Calculated properties

Compound, System, Method, Remark, Initial-state Ga 1s binding-energy shift (relative to its element's mean in the defect-free film) [eV], Initial-state Ga 1s binding-energy shift (relative to the same atom without the defect) [eV]
low-density amorphous structure of InGaZnO4 at 4.75 grams per cubic centimetre, "Ga atom (bonded to 4 O; 2.20 Å from the defect) at an O vacancy holding one H (charge +1; as H on metal; the missing O was bonded to 1 In, 1 Ga and 1 Zn; nearest metals Zn at 1.8 Å, Ga at 2.2 Å, In at 2.2 Å, Ga at 3.2 Å and Zn at 3.7 Å)", DFT (r2SCAN), "not checked against measurements; a learned potential made the glass; without the cell's charged background, about 0.2 eV higher per unit of positive charge; with the core hole its sign may differ", 0.69, 0.58